According to PBEsol, Sc2Pt3Pd3 [Pmmm] (remark: doubtful: two programs disagree under PBEsol) has a real part of the complex refractive index at 193 nm of 1.132. According to PBEsol, Ba2Cu2PAs [P-6m2] (remark: doubtful: two programs disagree under PBEsol) has a real part of the complex refractive index at 193 nm of 1.479. According to HSE06, Cs4Ge2Cl4IBr3 [Amm2] has a real part of the complex refractive index at 193 nm of 1.598. According to BEEF-vdW, PdPtCu2O4 [P2/m] (-3% uniaxial strain parallel to [001]) has a real part of the complex refractive index at 193 nm of 0.958 and an extinction coefficient k at 193 nm of 1.142. According to mTASK, Sb4S2Se3Te [Pm] (remark: doubtful) has a real part of the complex refractive index at 193 nm of 0.740. According to HSE06, MgPb3Se2Te2 [Cmm2] (remark: doubtful) has a real part of the complex refractive index at 193 nm of 1.327. According to r²SCAN, YAu4Hg2 [I4/mmm] (remark: doubtful: two programs disagree under PBEsol) has a real part of the complex refractive index at 193 nm of 1.107. In experiments on CuAlS2 (chalcopyrite, I-42d), the refractive index is 2.4. According to PBEsol, copper aluminium disulphide (CuAlS2) [Pmn21] (remark: doubtful: two programs disagree under PBEsol) has a real part of the complex refractive index at 193 nm of 2.547 and an extinction coefficient k at 193 nm of 1.877. At the PBEsol level, MgPd3Cu2 [P-3m1] (biaxially strained by +4.5% in the (10-10) plane) (remark: doubtful: two programs disagree under PBEsol) shows a real part of the complex refractive index at 193 nm of 1.112. At the PBEsol level, Mg2Y3 [P4/mmm] (4.5 GPa) (remark: doubtful) shows a real part of the complex refractive index at 193 nm of 1.198. At the r²SCAN level, Sr3GeO [Pnma] (4 GPa) shows a real part of the complex refractive index at 193 nm of 1.212 and an extinction coefficient k at 193 nm of 1.350. At the PBEsol level, Ta2AgO6 [P-1] (using the V2AgO6 cell parameters) shows a real part of the complex refractive index at 193 nm of 2.363 and an extinction coefficient k at 193 nm of 1.084.